Calculated properties

bare C54-TiSi2(001), Cl atom (bonded to Ti of the surface; one of 3 alike) of reacted PCl3 (split into P (on Si and Ti) and 3 × Cl (on Ti)), coverage 0.64 per nm²
functional: RPBE ΔSCF on r2SCAN+rVV10 geometries
remark: not checked against measurements; the thin slab distorts; the surface is metastable, as it has a lower form; other products may be lower
Cl 2p3/2 BE shift (after adding the work function of the surface without adsorbates, reference: Cl attached to P in PCl₃ vapor): -4.76 eV

adsorbate-free β-Ga₂O₃(010), C atom (in C2H6Al; bonded to 3 H and Al, and to Ga of the surface) of reacted AlMe3 (split into C2H6Al (on Ga and O) and CH3 (on Ga)), coverage 0.73 per nm²
functional: r2SCAN ΔSCF on r2SCAN+rVV10 geometries
remark: its lab check passed, but had no case like this; the surface is metastable, as it has a lower form; other products may be lower
C 1s BE (vs. E_vac of the adsorbate-free surface, one-point calibration to experiment): 290.64 eV

amorphous In-Ga-Zn oxide (In:Ga:Zn = 3:1:1), hydroxyl's O at interstitial H (charge +1)
functional: r2SCAN with a full core hole
remark: such values missed their lab check; a learned potential made the glass; some sites aren't minima in HSE06; some sites include a lasting rearrangement of the glass
O K-edge XAS centroid (528–548 eV, 1 eV broadening, calibrated to the measured ZnO peak, averaged over 32 sites): 539.33 eV
normalized first moment of the O K-edge XAS over 528–548 eV (1 eV broadening, energy axis aligned to the experimental ZnO peak, lowest of 32 sites): 538.78 eV
max E_centroid across 32 sites for O K-edge XAS (528–548 eV, 1 eV broadening, calibrated on the measured ZnO peak): 539.94 eV
1-standard-deviation spread in the center of gravity of the O K-edge absorption spectrum over 32 sites: 0.26 eV
normalized first moment of the O K-edge XAS (528 to 548 eV, 1 eV broadening, aligned to the measured ZnO peak), averaged across the 5 sites with bonds to 2 In and 1 Zn: 539.36 eV
O K-edge NEXAFS centroid position (528 to 548 eV, broadened by 1 eV, energy axis calibrated on the experimental ZnO peak, mean of the 13 absorbing sites with a first coordination shell of 3 In): 539.26 eV

α-cristobalite SiO₂(101) surface with 4.9 single silanol groups per nm², N atom (in C2H9N2Si; bonded to 2 H and Si; accepting an H bond from O, donating an H bond to O) of the adsorbed product of the step O-SiH(NMe2)2* + NH3 → O-SiH(NH2)(NMe2)* + HNMe2 (earlier: SiH(NMe2)3 binds at O-H and loses NMe2 as HNMe2), coverage 0.61 per nm²
functional: PBEsol ΔSCF on r2SCAN+rVV10 geometries
remark: not checked against measurements; the product may have lower forms
ΔEB(N 1s) relative to N bound to 3 H in NH₃(g): -0.69 eV

the gas-phase dissociative electron attachment e⁻ + P(OH)(OiPr)2 → P(OiPr)2⁻ + OH
functional: ωB97M-V//ωB97X-D3(BJ)
remark: not checked against measurements
thermodynamic threshold energy at 0 K: 3.86 eV

Zr (P63/mmc), in tension along [2-1-10], other stresses relaxed
functional: DFT (PBEsol)
remark: the same calculation in r2SCAN missed its lab check
ideal tensile strength σ_ideal at the first Cauchy stress maximum: 2.62 GPa

amorphous In-Ga oxide (In:Ga = 1:1), O atom (bonded to 2 In and 1 Ga; 3.10 Å from the defect) at an O vacancy holding two H (charge +2; as one H on metal and a hydroxyl; the missing O was bonded to 3 In and 1 Ga; nearest metals In at 2.0 Å, In at 2.2 Å, Ga at 2.4 Å, In at 2.8 Å and In at 3.8 Å)
functional: HSE06 on r2SCAN geometries
remark: such values missed their lab check; a learned potential made the glass
C_Q(¹⁷O): 4.86 MHz

amorphous InGaZnO4 of low density (4.75 g/cm³), O atom (bonded to 1 In and 2 Ga; 2.58 Å from the defect) at an O vacancy holding two H (charge 0; as two H on metals; the missing O was bonded to 2 In, 1 Ga and 1 Zn; nearest metals In at 2.0 Å, Ga at 2.3 Å, Zn at 2.6 Å, In at 2.6 Å and Zn at 3.5 Å)
functional: HSE06 on r2SCAN geometries
remark: such values missed their lab check; a learned potential made the glass; includes a lasting rearrangement of the glass
C_Q(¹⁷O): -5.67 MHz

amorphous Ga-Zn mixed oxide with a molar Ga-to-Zn ratio of 2:1, O atom (of a hydroxyl; neighbours Ga at 1.88 Å (which has 4 O), Ga at 1.88 Å (4 O); H at 1.015 Å; 1.01 Å from the defect) at interstitial H (charge +1; as a hydroxyl; nearest metals Ga at 2.4 Å, Ga at 2.6 Å, Zn at 2.6 Å, Ga at 2.6 Å and Zn at 3.2 Å)
functional: r2SCAN meta-GGA
remark: such values missed their lab check; a learned potential made the glass
C_Q(¹⁷O): 6.70 MHz
electric field gradient asymmetry parameter: 0.36

reaction Rh(CO)* → Rh* + CO* on Si-terminated MnP-type RhSi(011) (axes b < a < c) precovered with 15.2 Si per nm², 1.58 nm² cell
functional: r2SCAN+rVV10//rev-vdW-DF2
remark: this method puts whole depositions too far uphill; the surface itself rearranges
reaction energy for separately adsorbed reactants and products: 1.20 eV

GaN, Zn-vacancy pair (Zn_Ga–Vac_N), net spin 0 μB at charge +2 and 1 μB at charge +1
functional: r2SCAN + one-dimensional multiphonon theory with HSE06 coupling
remark: one charge is never the lowest (negative U); from an extrapolated curve; other routes probably dominate; such values missed their lab check badly, and real capture can be far faster
electron capture cross-section σn at 300 K via direct multiphonon emission, defect charge q = +2 before capture: 3e-16 cm²

aqueous cleavage of the Si-Si bond of Si(OH)F-Si on an edge of a ten-atom cage cut from silicon and capped with H, as on a (100) face (a cluster model of silicon) by acid hydrolysis with H3O⁺, 3 further explicit waters, etchant at 1 mol/L, an alternative to the lowest path found, direct path with no adduct
functional: LC-ωPBE-D3(BJ)/SMD//B3LYP-D4
remark: this method missed its lab check; probably too high, as the hydronium must stay beside the bond
Δ‡G at 25 °C (greatest increase from the reactants or any preceding local minimum): 145.5 kJ mol⁻¹